Calculated properties

* Nb3Se4/Si(110) Schottky junction: DFT-r2SCAN interfacial energy 0.92 J m⁻²
* Si channel with an amorphous Sm0.7B0.3O1.5 dielectric: r2SCAN with hybrid band edges (remark: a learned potential made the glass; this method failed its lab check; 4f levels left out) electron barrier height 2.114 eV, hole barrier height 2.889 eV
* Ru2B3/In2AsP(001) Schottky junction: DFT-r2SCAN interfacial energy 1.22 J m⁻²
* HfSeS on GeSe: HSE06 with r2SCAN's spin-orbit shift calculated E_g(bottom layer) 1.819 eV, calculated E_g(top layer) 1.411 eV
* P-3m1 Ge2Sb2Te5(0001)/R-3m GeSb2Te4(0001): r2SCAN+rVV10 interface separation energy 0.34 J m⁻², closest atomic contact across the interface 3.89 Å, interfacial dipole shift -0.01 eV
* I4/mmm Ca4As2O(001)/P-43m Cu3NbS4(110): r2SCAN+rVV10 interface separation energy 0.98 J m⁻², closest atomic contact across the interface 2.28 Å, interfacial dipole shift -0.35 eV
* Ru(0001) bonded to brookite-type TiO2(001): r2SCAN+rVV10 vertical distance across the interface 2.06 Å
* Os/AlGaSb2(001) Schottky junction: r2SCAN with HSE06 band edges (remark: this method failed a lab check: a barrier's change between two contacts on one III–V crystal; this method failed a lab check: a barrier's change between two nitrides or other such compounds on Si or Ge) electron Schottky barrier 0.49 eV, hole Schottky barrier 0.36 eV
* Lu3Si5/Si(111) Schottky junction, with Te segregation: r2SCAN with HSE06 band edges (remark: this method failed its lab check) electron Schottky barrier 0.12 eV, hole Schottky barrier 1.00 eV
* ErPt2 on H-terminated diamond(111): DFT-r2SCAN interfacial energy 0.26 J m⁻²
* P4/nmm PaAs2(101)/Pnnm InS(010): r2SCAN+rVV10 (remark: this method failed a lab check: work of separation) interface separation energy 1.57 J m⁻²
* Y5Si3/4H-SiC(0001) Schottky junction: DFT-r2SCAN interfacial energy 1.47 J m⁻²
* ScRu/β-Ga2O3(-201) Schottky junction: DFT-r2SCAN interfacial energy -2.05 J m⁻²
* VPt3/AlAs(001) Schottky junction: DFT-r2SCAN interfacial energy 0.16 J m⁻²
* Im-3m Mo(111) deposited on Pmn21 Cu2HgSiSe4(010): r2SCAN+rVV10 with HSE06 band edges (remark: this method failed a lab check: a barrier's change between two metals on one substrate) electron Schottky barrier 0.35 eV, hole Schottky barrier 0.69 eV
* Sr(111) on YF3(010) (β-YF3 structure): r2SCAN+rVV10 vertical distance across the interface 2.29 Å
* I-42d AgAlSe2(101)/F-43m ZnS(100) interface: r2SCAN+rVV10 with HSE06 band edges valence-band edge of the film above that of the substrate 0.89 eV, conduction-band edge of the film above that of the substrate -0.20 eV
* P3112 V6C5(0001)/Pbcn CaB2O4(101): r2SCAN+rVV10 (remark: this method failed a lab check: work of separation) interface separation energy 0.98 J m⁻²
* NbSc on an amorphous SiO2 substrate: DFT-r2SCAN (remark: a learned potential made the glass) effective work function (EWF) 3.393 eV, work function Φ of the detached electrode 3.032 eV, unrelaxed work of separation 3.693 J m⁻²
* crystalline Zr3VN4 on an amorphous Al2O3 substrate, with 7 O/nm² at the interface: DFT-r2SCAN (remark: a learned potential made the glass; this method failed its lab check) effective work function (EWF) 4.688 eV
* P42/mnm MgSb2O6(100) on P212121 KAs(001): r2SCAN+rVV10 interface separation energy 0.89 J m⁻², closest atomic contact across the interface 2.43 Å, interfacial dipole shift 4.27 eV
* MoSi2(110)/1L PtS2 junction: r2SCAN+rVV10 unrelaxed work of separation W_sep 1.249 J m⁻², out-of-plane spacing between the 2D layer and the electrode 2.405 Å, WF of the contact 4.168 eV, vacuum level shift on adding the 2D layer 1.070 eV
* In0.3125Ga0.6875As0.1875Sb0.8125/ZnCdSe (Zn content 31.25%) interface (substrate: GaSb(110)): HSE06 + SOC valence-band edge of the first layer above that of the second layer 1.416 eV, calculated E_g(first layer) 0.310 eV, calculated E_g(second layer) 1.389 eV
* LaTe/GaN(000-1) Schottky junction: r2SCAN with HSE06 band edges (remark: this method failed its lab check) electron Schottky barrier 1.73 eV, hole Schottky barrier 1.42 eV
* Ti5Si3/Si(110) Schottky junction, with Hf segregation: r2SCAN with HSE06 band edges (remark: this method failed its lab check) electron Schottky barrier 0.33 eV, hole Schottky barrier 0.79 eV
* R-3m GaGeTe(0001)/Cmcm Ta3N5(001): r2SCAN+rVV10 interface separation energy 0.45 J m⁻², closest atomic contact across the interface 3.12 Å, interfacial dipole shift -0.51 eV
* WSi3 on an amorphous HfO2 substrate: DFT-r2SCAN (remark: a learned potential made the glass) work function Φ of the detached electrode 4.752 eV, unrelaxed work of separation 1.630 J m⁻²
* Ge_Si substitutional defect at the C54 TiSi2(010)/Si(001) interface, 1.35 x 10^14 cm^-2: DFT-r2SCAN (remark: an idealized interface; this method failed its lab check) Schottky barrier height change for electrons relative to the clean interface 0.00 eV
* AuCu3 on diamond(110): DFT-r2SCAN interfacial energy 4.49 J m⁻²
* NiAl(110) on HfO2(−111) (baddeleyite structure): r2SCAN+rVV10 vertical distance across the interface 1.63 Å
* Ti(0001) bonded to PbWO4(001): r2SCAN+rVV10 (remark: the interface didn't stay intact) vertical distance across the interface -0.16 Å
* monolayer ZrS2 stacked on monolayer MoTe2: r2SCAN+rVV10 with HSE06 band edges (remark: unreliable, as it has next to no gap) conduction-band edge of the top layer above that of the bottom layer -1.117 eV